Simulation summary

When a surface Hf atom (bonded to 6 O, and to O of the adsorbate; 1.6 Å below the adsorbate-free surface's top heavy atom) beside the adsorbed product of the step O-H* + VOCl3 → O-VOCl2* + HCl on hydroxylated monoclinic HfO2(-111), with 2.3 terminal OH and 2.3 bridging OH per nm² (coverage 0.76 per nm²) is calculated with r²SCAN+rVV10 (remark: the product may have lower forms), the Hf-O bond length (min) is 2.01 Å, the longest Hf–O bond length is 2.30 Å and the bond length between surface Hf and adsorbate O is 2.15 Å.